Simulation summary

[PBE0-D3(BJ)//ωB97X-D3(BJ)] the gas-phase ion-pair formation e⁻ + nOctSH → CH2CH2CH2CH2CH2CH2SH⁻ (rearranged) + C2H5⁺ + e⁻, parent molecule: 1-octanethiol (remark: not checked against measurements): thermochemical threshold energy at 0 K = 9.34 eV
[CCSD(T)//ωB97X-D3(BJ)] reaction YH2(NH2)(g) + e⁻ → YH2(g) + NH2⁻(g) (remark: not checked against measurements): thermochemical threshold energy at 0 K = 3.70 eV
[r2SCAN-D4//ωB97X-D3(BJ)] e + SiF4(pyridine) → SiF3(pyridine) + F⁻ (dissociative attachment, gas phase), py: pyridine (remark: not checked against measurements): thermochemical threshold energy at 0 K = 2.30 eV
[CCSD(T)//ωB97X-D3(BJ)] H atom loss on electron ionization of gas-phase PbH3 (giving the loosely bound complex PbH2⁺ and 2e⁻) (remark: not checked against measurements): thermochemical threshold energy at 0 K = 7.99 eV
[PBE0-D3(BJ)//ωB97X-D3(BJ)] reaction Ga(SiCl3)Cl2(g) + e⁻ → GaCl2(g) + SiCl3⁻(g) (remark: not checked against measurements): thermochemical threshold energy at 0 K = -0.04 eV
[CCSD(T)//ωB97X-D3(BJ)] the gas-phase dissociative ionization e⁻ + SiOBr → SiBr⁺ + O + 2 e⁻ (remark: not checked against measurements): thermochemical threshold energy at 0 K = 12.84 eV
[r2SCAN-D4//ωB97X-D3(BJ)] gas-phase dissociative ionization e⁻ + ZnMe(SMe) → Zn(SMe) + CH3⁺ + 2 e⁻ (remark: not checked against measurements): thermochemical threshold energy at 0 K = 13.04 eV
[PBE0-D3(BJ)//ωB97X-D3(BJ)] the gas-phase ion-pair formation e⁻ + BaI → Ba⁺ + I⁻ + e⁻ (remark: not checked against measurements; the neutral has a lower form): thermochemical threshold energy at 0 K = 5.56 eV
[r2SCAN-D4//ωB97X-D3(BJ)] the gas-phase ion-pair formation e⁻ + HfCl(OH) → Hf(OH)⁺ + Cl⁻ + e⁻ (remark: not checked against measurements; the spin-orbit correction may lower a closed shell slightly too much): thermochemical threshold energy at 0 K = 8.08 eV
[PBE0-D3(BJ)//ωB97X-D3(BJ)] gas-phase dissociative electron attachment e⁻ + InMe2(Me-amd) → InMe(Me-amd) + CH3⁻, Me-amd: N,N'-dimethylacetamidinato (remark: not checked against measurements): thermochemical threshold energy at 0 K = 2.76 eV
[B2GP-PLYP-D3(BJ)//ωB97X-D3(BJ)] reaction P(NH2)3(g) + e⁻ → P(NH2)2(g) + NH2⁻(g) (remark: not checked against measurements): thermochemical threshold energy at 0 K = 2.78 eV
[ωB97M-V//ωB97X-D3(BJ)] gas-phase dissociative electron attachment e⁻ + BMeF2 → BMeF⁻ + F (remark: not checked against measurements): thermochemical threshold energy at 0 K = 7.03 eV
[CCSD(T)//ωB97X-D3(BJ)] gas-phase dissociative electron attachment e⁻ + AsHMe2 → AsHMe + CH3⁻ (remark: not checked against measurements): thermochemical threshold energy at 0 K = 2.63 eV
[r2SCAN-D4//ωB97X-D3(BJ)] gas-phase ion-pair formation e⁻ + ZrCpH3 → ZrH3⁺ + Cp⁻ + e⁻ (remark: not checked against measurements): thermochemical threshold energy at 0 K = 10.33 eV
[PBE0-D3(BJ)//ωB97X-D3(BJ)] the gas-phase ion-pair formation e⁻ + Si(NEt2) → Si⁻ + NEt2⁺ (rearranged) + e⁻ (remark: not checked against measurements): thermochemical threshold energy at 0 K = 7.54 eV
[ωB97M-V//ωB97X-D3(BJ)] the gas-phase dissociative electron attachment e⁻ + GaMe(nBu) → Ga(nBu) + CH3⁻ (remark: not checked against measurements): thermochemical threshold energy at 0 K = 1.38 eV